ordered Mg₀.₅Zn₀.₅Te (112̄0) (space group P3m1), 8.8 Å film / DFT-PBE / EA 3.27 eV
ordered HfS₀.₅Se₀.₅Te (space group Cm) / DFT (r2SCAN) / electronic DOS in a window of about ±0.4 eV centered on the Fermi energy 0.131 states/eV per atom
PtTe (space group R-3m), (11-20) surface, 7.9 Å film / DFT-PBE / surface energy 0.73 J m-2
Fe2CoNi (space group P4/mmm), (110) surface, 4.0 Å film / DFT (r2SCAN) (remark: doubtful: the cells may differ in a second way, such as a distortion that only some of them made, so their differences needn't come from the stated change) / electronic DOS in a window of about ±0.2 eV centered on the Fermi energy 0.467 states/eV per atom / electron spin polarization in an energy window around EF -49.71 % / largest atomic spin magnetic moment 3.039 Bohr magnetons